Computed values

r²SCAN predicts that tetragonal Zr<sub>4</sub>NbC<sub>4</sub> in I4/m, #87 has a compression modulus of 198 GPa.